Calculated properties

Compound & Method & Remark & Minimum nitride-plane buckling [Å] \\
\hline
TiC/AlN (11 ML)/GaN at +0% strain with In in plane 2 of the channel & LDA & planes in order from the GaN & 0.55 \\